crystal & space group & system & functional & minimum Si–Si nearest-neighbor distance [angstrom] & minimum Si–Sc nearest-neighbor distance [angstrom] & minimum Si–Al nearest-neighbor distance [angstrom] & minimum Sc–Sc nearest-neighbor distance [angstrom] & minimum Sc–Al nearest-neighbor distance [angstrom] & minimum Al–Al nearest-neighbor distance [angstrom] \\
\hline
Al3Sc & Pm-3m & randomly placed Si atoms on Al sites, 12.0 per 100 lattice sites, or 16% of the Al sites & PBEsol & 2.74 & 2.70 & 2.77 & 3.72 & 2.79 & 2.78 \\